First-principles data

Calculations on a sheet of Sn2S3Se (space group C2/m) (2 layers) with PET-MAD-S 1.6+D3(BJ) (machine-learned potential) yield a cleavage energy of 0.31 J m⁻².
With optB88-vdW, we obtain for a 2D sheet of PdSnSe3 (space group P2_1/m, No. 11) (2 layers) a cleavage energy of 0.41 J m⁻².
Calculations on a 2D sheet of Po3Bi2 (space group R-3m, No. 166) (2 layers) with rev-vdW-DF2 yield a cleavage energy of 0.42 J m⁻².
With r2SCAN+D3(BJ), we obtain for a 2D sheet of Pt4S2Se3Te3 (space group Cm, No. 8) (2 layers) a cleavage energy of 0.54 J m⁻².
Calculations on a 2D sheet of HfTiTe4 (space group P2/m, No. 10) (3 layers) with rVV10 yield a cleavage energy of 0.47 J m⁻².
With rVV10, we obtain for a sheet of Hf2SiAsTe2 (space group P-4m2) (2 layers) (remark: doubtful) a cleavage energy of 0.46 J m⁻².
Calculations on a 2D sheet of SnGeS2Se2 (space group P2_1/m, No. 11) (4 layers) with rVV10 (remark: doubtful: the cell may not be fully relaxed) yield a cleavage energy of 0.41 J m⁻².
With r2SCAN+rVV10, we obtain for a 2D sheet of HfSnPtS6 (space group P312, No. 149) (4 layers) a cleavage energy of 0.28 J m⁻².
Calculations on a 2D sheet of bismuth telluride chloride (space group P6_3mc, No. 186) (2 layers) with rev-vdW-DF2 yield a cleavage energy of 0.31 J m⁻².
With DFT (LDA), we obtain for a 2D sheet of alpha-stannous oxide (1 layer) a cleavage energy of 0.50 J m⁻².
With HSE06+D3, we obtain for a sheet of Li2HfCl6 (space group R-3) (3 layers) a cleavage energy of 0.16 J m⁻².
Calculations on a 2D sheet of Zr3SSe5 (space group P31m, No. 157) (1 layer) with HSE06+D3 yield a cleavage energy of 0.24 J m⁻².
Calculations on a sheet of Mo2SSe2Te (space group Cm) (1 layer) with rVV10 yield a cleavage energy of 0.43 J m⁻².
Calculations on a 2D sheet of Sn2Se3Te (space group Pm, No. 6) (2 layers) with HSE06+D3 yield a cleavage energy of 0.23 J m⁻².
Calculations on a 2D sheet of Hf3SnSe6Te2 (space group Cm, No. 8) (2 layers) with rVV10 yield a cleavage energy of 0.39 J m⁻².
With r2SCAN+D3(BJ), we obtain for a sheet of CaFAt (space group P4/nmm) (2 layers) a cleavage energy of 0.26 J m⁻².
Calculations on a 2D sheet of HfSHBr (space group R3m, No. 160) (2 layers) with r2SCAN+D3(BJ) yield a cleavage energy of 0.49 J m⁻².
Calculations on a 2D sheet of ZrSeTe (space group P6_3mc, No. 186) (1 layer) with r2SCAN+D3(BJ) yield a cleavage energy of 0.32 J m⁻².
With r2SCAN+D3(BJ), we obtain for a 2D sheet of NbS2F2 (space group P-1, No. 2) (2 layers) a cleavage energy of 0.30 J m⁻².
Calculations on a 2D sheet of Hf3S4Se2 (space group P31m, No. 157) (4 layers) with rVV10 yield a cleavage energy of 0.39 J m⁻².
With HSE06+D3, we obtain for a 2D sheet of Pd2Se3 (space group Cmcm, No. 63) (3 layers) a cleavage energy of 0.29 J m⁻².
Calculations on a sheet of TiS2I2 (space group P-1) (2 layers) with PET-OMat-S+D3(BJ) (machine-learned potential) yield a cleavage energy of 0.30 J m⁻².
Calculations on a 2D sheet of WMoS2Se2 (space group P2/m, No. 10) (3 layers) with HSE06+D3 yield a cleavage energy of 0.38 J m⁻².
With r2SCAN+rVV10, we obtain for a 2D sheet of Ni5AlSe2 (space group I4/mmm, No. 139) (1 layer) a cleavage energy of 0.44 J m⁻².